Simulation summary

Compound, Case, Theory, Remark, Binding energy (positive if bound) relative to 2 separate atoms of interstitial H 4.8 Å into the amorphous Al2O3 (Fermi level at the VBM of monolayer WSe2) [eV]
an O vacancy with added 2 H near the interface of amorphous Al2O3 on monolayer WSe2, 1.7 Å into the amorphous Al2O3 from interface 1, r2SCAN+rVV10, one site in one model; includes a wider rearrangement of the stack; not checked against measurements, 0.62